With DFT (PBEsol), we obtain for hexagonal NbNi$_5$ (space group P$\bar{6}$2m) a density of states within about 0.2 eV of the Fermi level of 0.842 states/eV per atom, a shear modulus (Hill average) of 82.17 GPa, a Young's modulus (Hill average) of 220.6 GPa, an elastic constant C11 of 342.5 GPa, an elastic constant C12 of 194.5 GPa and an elastic constant C13 of 156.9 GPa.
With r2SCAN+SOC, we obtain for tetragonal SrAuPtSi$_2$ (space group I$\bar{4}$m2) a density of states within about 0.2 eV of the Fermi level of 0.439 states/eV per atom.
With rMS-RPBEl, we obtain for cubic Ta$_2$NbRe (space group Fm$\bar{3}$m) a density of states within about 0.2 eV of the Fermi level of 0.729 states/eV per atom and a mean Fermi velocity of 6.464 10⁵ m/s.
Calculations on Ni3Al2Bi (space group P-6m2) with HSE06 hybrid DFT yield a density of states within about 0.2 eV of the Fermi level of 0.258 states/eV per atom, a shear modulus (Hill average) of 52.40 GPa, a Young's modulus (Hill average) of 138.5 GPa, an elastic constant C11 of 202.4 GPa, an elastic constant C12 of 101.2 GPa and an elastic constant C13 of 72.61 GPa.
Calculations on CsCl-type RhIn (-2% biaxial strain parallel to (001)) with DFT (PBEsol) yield a density of states within about 0.2 eV of the Fermi level of 0.355 states/eV per atom, a mean Fermi velocity of 6.260 10⁵ m/s and a mean in-plane stress, positive in tension of 0.284 GPa.
Calculations on tetragonal VNb (space group P4/nmm) with optPBE-vdW yield a density of states within about 0.2 eV of the Fermi level of 1.600 states/eV per atom and a mean Fermi velocity of 3.728 10⁵ m/s.
Calculations on hexagonal Cu$_3$Ni (space group P6$_3$/mmc) (in the Cu$_3$Al lattice) with DFT-LDA yield a density of states within about 0.2 eV of the Fermi level of 0.507 states/eV per atom.
Calculations on rhombohedral Sn$_2$Si$_7$C (space group R3m) with HSE06 hybrid DFT yield a density of states within about 0.2 eV of the Fermi level of 0.045 states/eV per atom.
With WC, we obtain for hexagonal Hf$_2$GeN (space group P6$_3$/mmc) (-2.4% biaxial strain parallel to (0001)) a density of states within about 0.2 eV of the Fermi level of 0.338 states/eV per atom.
Calculations on CaCu2C2 (space group Fddd) (on the lattice of CaRu2C2) with DFT-LDA yield a density of states within about 0.2 eV of the Fermi level of 0.578 states/eV per atom.
Calculations on hexagonal Hf$_6$NiGa$_2$ (space group P$\bar{6}$2m) with WC yield a density of states within about 0.2 eV of the Fermi level of 1.062 states/eV per atom.
With DFT-LDA, we obtain for hexagonal Ti$_2$Ge (space group P6$_3$/mmc) (in the Ti$_2$Sn lattice) a density of states within about 0.2 eV of the Fermi level of 0.650 states/eV per atom and a largest spin moment on one atom of 0.000 μB.
With r2SCAN meta-GGA, we obtain for hexagonal Mg$_2$Al (space group P6$_3$/mmc) a density of states within about 0.2 eV of the Fermi level of 0.399 states/eV per atom, a Drude plasma energy (mean over directions) of 8.315 eV, a Drude plasma energy (in the basal plane) of 8.134 eV, a Drude plasma energy (along c) of 8.665 eV, a resistivity times mean free path, ρλ (mean over directions) of 8.844 10⁻¹⁶ Ω m² and a resistivity times mean free path, ρλ (in the basal plane) of 9.290 10⁻¹⁶ Ω m².
Calculations on trigonal ZrPt$_2$Se$_6$ (space group P$\bar{3}$m1) with rVV10 yield a density of states within about 0.2 eV of the Fermi level of 0.144 states/eV per atom, a shear modulus (Hill average) of 27.30 GPa, a Young's modulus (Hill average) of 68.21 GPa, an elastic constant C11 of 134.3 GPa, an elastic constant C12 of 39.64 GPa and an elastic constant C13 of 23.34 GPa.
Calculations on tetragonal PbCd$_4$SeTe$_4$ (space group I4/mmm) with rev-vdW-DF2 yield a density of states within about 0.2 eV of the Fermi level of 0.379 states/eV per atom.
With DFT (PBEsol), we obtain for trigonal TiWS$_3$Se (space group P3m1) a density of states within about 0.2 eV of the Fermi level of 0.346 states/eV per atom.